r2SCAN+rVV10 predicts that the Ti3C2Cl2/platinum disulfide monolayer junction has a work per unit area to rigidly separate the interface of 0.246 J m-2, an interlayer spacing at the contact of 3.344 angstrom, a work function Φ of the contact of 4.507 eV and a vacuum level shift on adding the 2D layer of 0.253 eV.